Relaxed structures from a DFT study of P on Ga's site at the Ga core of the 30° Shockley partial in GaAs (F-43m)

They can include metastable forms and reference structures, such as a clean host or a free molecule. Learned potentials proposed many of the starting structures, and made any amorphous part.

The defect in the dipole's cell (As288Ga287P), relaxed in r2SCAN:
576
Lattice="21.4436 -19.6645 0.9696 20.3312 19.6645 -0.8532 0 0 16.0337" pbc="T T T"
As 12.49 9.416 -0.35
Ga 28.723 10.204 -0.299
As 17.193 6.135 -0.175
Ga 26.452 6.928 -0.2
As 19.486 9.395 -0.161
As 26.423 9.38 -0.211
Ga 14.822 10.232 -0.234
Ga 21.803 10.205 -0.157
As 14.843 12.698 -0.216
Ga 24.113 13.474 -0.156
As 21.905 2.847 -0.053
Ga 17.259 3.683 -0.106
Ga 24.212 3.66 -0.076
As 24.146 6.114 -0.142
Ga 19.514 6.941 -0.142
As 21.803 12.66 -0.127
Ga 17.179 13.496 -0.14
As 24.138 15.928 -0.085
As 17.242 15.953 -0.064
Ga 19.576 16.781 -0.034
As 12.968 -0.459 0.144
As 26.521 -0.455 0.121
As 19.714 -0.419 0.082
Ga 15.212 0.414 0.062
Ga 22.017 0.394 0.072
Ga 19.856 -2.872 0.19
Ga 12.984 -2.921 0.287
Ga 26.818 -2.888 0.271
As 29.286 -6.936 0.421
As 31.618 -3.582 0.434
Ga 10.726 -6.314 0.461
Ga 31.611 -6.056 0.522
As 10.755 -3.904 0.471
As 8.392 -7.024 0.586
Ga 6.101 -2.905 0.712
Ga 33.974 -2.809 0.853
As 6.145 -0.43 0.854
Ga 3.909 0.442 0.955
As 41.206 -0.419 1.072
Ga 38.909 0.415 1.121
As 34.127 -0.364 1.248
As 4.225 2.884 1.194
Ga 6.586 3.688 1.264
As 6.639 6.145 1.371
Ga 34.472 3.75 1.485
As 34.518 6.186 1.517
As 32.185 2.95 1.648
Ga 8.982 6.933 1.564
Ga 29.918 6.927 1.621
Ga 11.325 10.259 1.631
As 11.428 2.81 1.687
As 13.687 6.135 1.73
As 29.896 9.383 1.664
As 9.585 -0.627 1.762
Ga 13.743 3.678 1.807
As 27.616 6.116 1.792
Ga 16.015 6.953 1.812
As 15.995 9.411 1.784
As 22.958 9.385 1.844
Ga 18.322 10.217 1.838
Ga 25.268 10.195 1.801
As 25.261 12.647 1.829
As 25.368 2.848 1.939
As 18.428 2.857 1.925
Ga 20.741 3.668 1.94
Ga 27.673 3.66 1.862
As 20.676 6.121 1.872
Ga 22.989 6.931 1.862
As 18.335 12.674 1.866
Ga 20.656 13.488 1.885
Ga 23.025 16.774 1.946
As 29.975 -0.42 2.042
As 20.708 15.944 1.961
As 16.273 -0.417 2.124
As 23.156 -0.43 2.107
Ga 11.765 0.396 2.077
Ga 18.571 0.407 2.089
Ga 25.437 0.396 2.106
As 18.735 -16.788 2.184
Ga 21.048 -15.957 2.158
As 21.107 -13.503 2.24
As 21.025 -3.693 2.207
Ga 16.402 -2.871 2.223
Ga 23.335 -2.879 2.22
Ga 16.493 -12.673 2.295
Ga 23.427 -12.685 2.257
As 16.495 -10.225 2.325
As 23.446 -10.23 2.29
Ga 18.804 -9.409 2.286
Ga 25.771 -9.416 2.34
As 18.778 -6.958 2.276
As 25.758 -6.963 2.32
Ga 14.149 -6.167 2.346
Ga 21.089 -6.144 2.266
As 14.111 -3.711 2.306
As 28.035 -3.687 2.315
Ga 11.87 -9.461 2.447
Ga 28.083 -6.137 2.398
Ga 9.555 -3.016 2.402
Ga 30.357 -2.82 2.369
Ga 32.127 0.621 2.381
As 30.447 -10.256 2.495
As 11.857 -7.015 2.484
As 32.787 -6.931 2.554
Ga 7.233 -6.211 2.604
As 7.25 -3.765 2.661
Ga 7.499 0.412 2.742
Ga 35.127 -6.143 2.756
As 35.183 -3.686 2.831
Ga 37.539 -2.886 2.922
As 2.833 -0.425 2.959
Ga 0.548 0.422 3.008
As 37.781 -0.431 3.115
Ga 35.496 0.372 3.2
As 7.8 2.826 3.256
As 35.618 2.858 3.426
Ga 33.372 6.987 3.541
Ga 10.172 3.589 3.613
As 10.164 6.074 3.601
Ga 31.068 3.83 3.656
As 31.048 6.245 3.654
Ga 12.492 6.936 3.709
As 12.492 9.41 3.662
Ga 28.739 10.198 3.69
As 17.186 6.131 3.835
Ga 26.464 6.939 3.802
As 19.486 9.396 3.846
As 26.43 9.39 3.793
Ga 14.824 10.224 3.78
As 14.844 12.687 3.802
Ga 24.128 13.483 3.85
As 28.83 2.85 3.862
As 14.925 2.857 3.856
Ga 17.251 3.675 3.909
Ga 24.213 3.668 3.933
As 24.156 6.122 3.865
Ga 19.51 6.94 3.868
Ga 21.805 10.208 3.851
As 21.813 12.666 3.878
Ga 17.177 13.49 3.875
As 24.18 15.943 3.919
As 21.91 2.852 3.959
As 17.235 15.947 3.956
Ga 19.564 16.775 3.98
As 19.743 -0.419 4.097
As 26.617 -0.424 4.119
Ga 15.054 0.411 4.097
Ga 22.031 0.401 4.099
Ga 28.908 0.37 4.074
As 22.191 -16.782 4.154
Ga 17.58 -15.959 4.203
Ga 24.519 -15.951 4.174
As 17.568 -3.692 4.226
As 24.521 -3.694 4.244
Ga 19.869 -2.871 4.203
As 12.73 -0.438 4.2
As 17.64 -13.502 4.28
As 24.587 -13.497 4.264
Ga 19.95 -12.681 4.252
Ga 26.919 -12.683 4.334
As 19.962 -10.226 4.286
Ga 15.344 -9.415 4.341
Ga 22.279 -9.41 4.29
As 15.321 -6.967 4.336
As 22.259 -6.957 4.278
Ga 17.624 -6.143 4.282
Ga 24.581 -6.145 4.309
Ga 12.936 -2.888 4.298
Ga 26.84 -2.87 4.285
As 13.044 -10.244 4.423
As 26.95 -10.222 4.358
As 29.295 -6.932 4.427
As 31.653 -3.583 4.436
Ga 29.284 -9.403 4.472
Ga 10.668 -6.152 4.475
Ga 31.626 -6.064 4.523
As 10.635 -3.671 4.494
As 8.385 -7.013 4.586
Ga 6.17 -2.908 4.713
Ga 34.037 -2.847 4.845
As 6.42 -0.443 4.809
Ga 4.097 0.416 4.922
Ga 32.25 0.63 4.866
As 41.166 -0.424 5.103
As 34.392 -0.429 5.239
Ga 38.884 0.42 5.16
As 4.256 2.873 5.19
Ga 6.602 3.678 5.256
Ga 34.514 3.759 5.448
As 6.65 6.14 5.367
As 34.537 6.197 5.52
As 32.234 2.972 5.596
Ga 8.988 6.935 5.565
Ga 11.327 10.263 5.639
As 11.385 2.787 5.719
As 13.675 6.119 5.746
Ga 29.895 7.007 5.682
As 29.887 9.44 5.696
Ga 13.722 3.655 5.826
Ga 27.667 3.678 5.847
As 27.614 6.134 5.804
Ga 16.006 6.942 5.823
As 15.993 9.402 5.797
Ga 18.322 10.21 5.847
Ga 25.269 10.191 5.811
As 25.256 12.642 5.843
As 18.435 2.861 5.933
As 25.373 2.852 5.946
Ga 20.747 3.673 5.949
As 20.679 6.125 5.88
Ga 22.993 6.933 5.868
As 22.958 9.386 5.852
As 18.34 12.666 5.874
Ga 20.661 13.485 5.89
Ga 23.035 16.778 5.941
As 30.262 -0.342 6.037
As 20.717 15.942 5.961
As 16.293 -0.419 6.076
As 23.201 -0.42 6.119
Ga 18.582 0.411 6.071
Ga 25.5 0.399 6.115
As 18.726 -16.782 6.188
Ga 21.041 -15.95 6.166
As 21.107 -13.496 6.247
As 21.037 -3.684 6.221
Ga 16.405 -2.871 6.218
Ga 23.35 -2.87 6.231
Ga 16.506 -12.661 6.3
Ga 23.427 -12.672 6.265
As 16.503 -10.214 6.337
As 23.452 -10.217 6.298
Ga 18.812 -9.401 6.297
Ga 25.778 -9.401 6.35
As 18.785 -6.949 6.289
As 25.775 -6.943 6.328
Ga 14.156 -6.162 6.341
Ga 21.097 -6.136 6.277
As 14.114 -3.71 6.285
As 28.075 -3.655 6.319
Ga 11.623 0.384 6.273
Ga 11.873 -9.445 6.426
As 11.861 -7.005 6.428
Ga 28.104 -6.115 6.403
Ga 30.403 -2.778 6.359
As 30.45 -10.254 6.502
As 32.787 -6.926 6.567
Ga 7.229 -6.229 6.62
Ga 9.521 -3.014 6.619
As 7.225 -3.785 6.706
Ga 35.13 -6.148 6.775
As 35.184 -3.69 6.862
Ga 37.534 -2.878 6.941
As 2.886 -0.42 6.898
Ga 7.351 0.433 6.943
Ga 0.603 0.424 6.963
As 37.749 -0.418 7.162
As 9.515 -0.62 7.251
Ga 35.47 0.457 7.26
As 7.76 2.853 7.285
As 35.622 2.912 7.434
Ga 33.373 7.003 7.54
Ga 10.149 3.607 7.635
Ga 31.072 3.755 7.603
As 10.155 6.087 7.613
As 31.069 6.198 7.648
Ga 12.487 6.943 7.72
As 12.49 9.418 7.673
Ga 28.722 10.213 7.72
As 17.192 6.138 7.844
Ga 26.458 6.93 7.819
As 26.424 9.382 7.807
Ga 14.825 10.225 7.792
As 14.849 12.687 7.817
As 14.945 2.856 7.863
As 28.82 2.885 7.861
Ga 17.257 3.687 7.913
Ga 24.222 3.666 7.946
As 24.151 6.119 7.877
Ga 19.514 6.945 7.876
As 19.486 9.398 7.857
Ga 21.804 10.207 7.86
As 21.804 12.662 7.89
Ga 17.185 13.488 7.88
Ga 24.115 13.474 7.861
As 24.137 15.929 7.933
Ga 29.056 0.445 8.034
As 21.914 2.851 7.968
As 17.253 15.944 7.957
Ga 19.586 16.777 7.985
As 22.208 -16.78 8.147
As 19.729 -0.411 8.106
As 26.741 -0.401 8.105
Ga 15.206 0.416 8.082
Ga 22.037 0.399 8.104
Ga 24.533 -15.951 8.169
Ga 17.599 -15.947 8.213
As 17.558 -3.681 8.235
Ga 19.864 -2.863 8.209
As 12.963 -0.457 8.163
As 17.65 -13.492 8.288
As 24.594 -13.496 8.262
Ga 19.96 -12.673 8.261
Ga 26.927 -12.688 8.335
As 19.973 -10.218 8.295
Ga 15.338 -9.406 8.348
Ga 22.29 -9.4 8.3
As 15.31 -6.955 8.347
As 22.275 -6.946 8.286
Ga 17.617 -6.135 8.29
Ga 24.596 -6.13 8.317
As 24.548 -3.675 8.25
Ga 12.983 -2.919 8.305
Ga 26.873 -2.851 8.292
As 13.028 -10.215 8.431
As 26.954 -10.223 8.364
As 29.295 -6.926 8.438
As 31.641 -3.573 8.449
Ga 29.285 -9.4 8.48
Ga 10.727 -6.31 8.479
Ga 31.624 -6.056 8.535
As 10.754 -3.901 8.489
As 8.391 -7.017 8.604
Ga 6.101 -2.908 8.729
Ga 34.008 -2.827 8.858
As 6.143 -0.432 8.871
Ga 3.907 0.443 8.973
As 41.263 -0.426 9.088
Ga 38.988 0.418 9.127
As 34.268 -0.377 9.225
As 4.225 2.886 9.211
Ga 6.585 3.69 9.281
As 6.639 6.148 9.387
Ga 34.523 3.783 9.469
As 34.544 6.214 9.521
As 32.21 3.07 9.608
Ga 8.983 6.938 9.581
As 11.426 2.811 9.705
As 13.687 6.136 9.749
Ga 29.909 6.983 9.676
As 29.893 9.423 9.702
Ga 11.324 10.272 9.651
As 9.581 -0.626 9.779
Ga 13.741 3.679 9.825
As 27.624 6.126 9.817
Ga 16.015 6.952 9.832
As 15.997 9.409 9.809
Ga 25.269 10.197 9.82
As 25.261 12.648 9.847
As 18.429 2.859 9.941
Ga 27.689 3.669 9.896
As 20.677 6.124 9.889
Ga 22.99 6.934 9.879
As 22.959 9.388 9.861
Ga 18.324 10.217 9.859
As 18.337 12.673 9.889
Ga 20.658 13.488 9.906
As 25.39 2.851 9.955
Ga 20.743 3.672 9.955
As 20.709 15.944 9.985
Ga 23.027 16.774 9.967
As 16.271 -0.414 10.14
As 23.246 -0.413 10.106
As 30.148 -0.35 10.121
Ga 11.761 0.396 10.095
Ga 18.569 0.41 10.102
Ga 25.564 0.399 10.104
As 18.762 -16.784 10.183
Ga 21.067 -15.949 10.167
As 21.045 -3.679 10.22
Ga 16.404 -2.867 10.239
Ga 23.359 -2.865 10.233
Ga 32.33 0.746 10.211
As 21.118 -13.495 10.254
Ga 16.516 -12.652 10.306
Ga 23.437 -12.675 10.272
As 16.508 -10.207 10.339
As 23.456 -10.218 10.307
Ga 18.817 -9.395 10.301
As 18.79 -6.945 10.29
As 25.776 -6.942 10.338
Ga 21.103 -6.13 10.281
As 14.112 -3.705 10.323
As 28.072 -3.649 10.338
Ga 25.781 -9.4 10.357
Ga 14.152 -6.159 10.364
Ga 28.103 -6.11 10.416
Ga 9.554 -3.015 10.421
Ga 30.402 -2.786 10.393
As 30.448 -10.249 10.514
Ga 11.875 -9.445 10.471
As 11.859 -7.003 10.504
As 32.783 -6.911 10.582
Ga 7.233 -6.211 10.626
As 7.25 -3.765 10.68
Ga 35.127 -6.132 10.78
Ga 7.495 0.412 10.759
As 35.177 -3.667 10.866
Ga 37.548 -2.894 10.94
As 2.84 -0.425 10.984
Ga 0.558 0.424 11.039
As 37.873 -0.447 11.115
Ga 35.627 0.403 11.152
As 7.798 2.827 11.274
As 35.674 2.874 11.401
Ga 10.17 3.59 11.63
Ga 31.065 3.829 11.634
As 10.163 6.076 11.618
Ga 33.387 6.986 11.551
As 31.064 6.242 11.682
Ga 12.491 6.939 11.726
As 12.49 9.415 11.679
Ga 28.736 10.206 11.729
Ga 26.462 6.94 11.824
As 26.429 9.391 11.814
Ga 14.822 10.231 11.799
As 14.84 12.696 11.824
As 28.846 2.843 11.896
As 14.924 2.856 11.872
Ga 17.25 3.674 11.924
Ga 24.218 3.666 11.947
As 17.187 6.129 11.852
As 24.155 6.12 11.881
Ga 19.51 6.94 11.885
As 19.487 9.395 11.865
Ga 21.805 10.208 11.869
As 21.815 12.666 11.897
Ga 17.175 13.492 11.896
Ga 24.129 13.484 11.869
As 24.181 15.944 11.939
As 21.913 2.852 11.967
As 17.23 15.949 11.983
Ga 19.561 16.777 12.002
As 19.759 -0.418 12.095
As 26.713 -0.402 12.147
Ga 15.052 0.411 12.113
Ga 22.053 0.4 12.082
As 22.192 -16.779 12.173
Ga 17.625 -15.945 12.2
Ga 24.52 -15.95 12.192
As 17.572 -3.69 12.239
Ga 19.873 -2.869 12.213
As 12.729 -0.438 12.217
Ga 29.051 0.367 12.231
As 17.657 -13.492 12.291
As 24.589 -13.495 12.281
Ga 19.965 -12.672 12.267
As 19.97 -10.218 12.302
Ga 22.287 -9.402 12.307
As 22.267 -6.949 12.294
Ga 17.627 -6.141 12.296
Ga 24.589 -6.135 12.327
As 24.536 -3.682 12.258
Ga 12.936 -2.888 12.316
Ga 26.855 -2.851 12.313
Ga 26.92 -12.679 12.35
As 13.049 -10.245 12.441
As 26.952 -10.218 12.375
Ga 15.348 -9.413 12.356
As 15.324 -6.965 12.352
As 29.292 -6.92 12.45
Ga 29.284 -9.394 12.49
Ga 10.668 -6.15 12.497
As 10.634 -3.67 12.513
As 31.599 -3.541 12.499
As 8.383 -7.008 12.614
Ga 31.616 -6.032 12.552
P 32.445 0.706 12.602
Ga 6.17 -2.907 12.733
Ga 33.969 -2.802 12.85
As 6.42 -0.442 12.83
Ga 4.095 0.416 12.947
As 41.16 -0.423 13.134
As 34.419 -0.328 13.147
Ga 38.876 0.425 13.196
As 4.254 2.874 13.211
Ga 6.6 3.68 13.275
Ga 34.594 3.748 13.432
As 6.649 6.141 13.384
As 32.334 2.873 13.485
As 34.541 6.183 13.531
Ga 8.988 6.937 13.582
As 11.386 2.787 13.735
Ga 29.904 6.968 13.719
As 29.892 9.411 13.721
Ga 11.324 10.27 13.655
Ga 13.722 3.654 13.841
As 13.675 6.118 13.76
As 27.611 6.127 13.823
Ga 16.007 6.942 13.839
As 15.993 9.402 13.812
Ga 25.266 10.191 13.829
As 18.434 2.857 13.946
Ga 27.666 3.672 13.88
As 20.678 6.121 13.895
Ga 22.991 6.93 13.884
As 22.957 9.383 13.869
Ga 18.322 10.21 13.865
As 25.255 12.641 13.861
As 18.339 12.667 13.893
Ga 20.66 13.486 13.908
As 25.367 2.847 13.957
Ga 20.746 3.668 13.96
As 20.716 15.943 13.981
Ga 23.033 16.779 13.96
As 16.297 -0.422 14.086
As 23.177 -0.427 14.112
Ga 18.588 0.407 14.073
Ga 25.47 0.39 14.096
As 18.724 -16.779 14.21
Ga 21.042 -15.952 14.188
As 21.03 -3.69 14.233
Ga 16.405 -2.875 14.232
Ga 23.342 -2.878 14.24
As 21.105 -13.498 14.267
Ga 16.513 -12.669 14.313
Ga 23.424 -12.676 14.283
As 23.447 -10.223 14.315
Ga 18.81 -9.405 14.313
As 18.781 -6.954 14.304
As 25.764 -6.954 14.347
Ga 21.093 -6.141 14.292
As 14.114 -3.714 14.301
As 28.055 -3.663 14.345
As 30.296 -0.257 14.287
Ga 11.625 0.384 14.291
As 16.501 -10.221 14.352
Ga 11.872 -9.457 14.446
Ga 25.772 -9.408 14.367
As 11.861 -7.015 14.446
Ga 14.155 -6.168 14.358
Ga 28.088 -6.116 14.427
Ga 30.338 -2.679 14.433
As 30.449 -10.251 14.518
As 32.779 -6.917 14.584
Ga 7.227 -6.224 14.643
Ga 9.522 -3.014 14.637
As 7.225 -3.782 14.726
Ga 35.113 -6.114 14.782
As 35.151 -3.642 14.868
As 2.875 -0.418 14.922
Ga 37.51 -2.868 14.958
Ga 0.587 0.422 14.995
Ga 7.355 0.434 14.96
As 37.656 -0.403 15.17
As 9.518 -0.62 15.268
Ga 35.359 0.493 15.33
As 7.761 2.854 15.302
As 35.607 2.931 15.476
Ga 31.058 3.522 15.626
As 31.079 6.037 15.636
As 10.155 6.087 15.629
Ga 33.351 6.95 15.558
Ga 10.15 3.608 15.652
Ga 12.488 6.941 15.734
As 28.755 2.787 15.882
As 14.946 2.854 15.878
Ga 28.792 0.301 16.036
As 22.199 -16.783 16.173
Ga 17.596 -15.951 16.241
Ga 24.527 -15.953 16.19
As 17.64 -13.498 16.31
As 24.59 -13.499 16.281
Ga 19.951 -12.682 16.281
As 19.962 -10.229 16.313
Ga 22.278 -9.416 16.317
As 22.254 -6.965 16.304
Ga 24.572 -6.156 16.334
Ga 17.609 -6.147 16.307
As 17.551 -3.692 16.251
As 24.505 -3.71 16.27
Ga 26.923 -12.693 16.353
As 13.017 -10.256 16.445
As 26.949 -10.23 16.381
Ga 15.325 -9.43 16.365
As 15.302 -6.974 16.363
Ga 29.281 -9.406 16.497
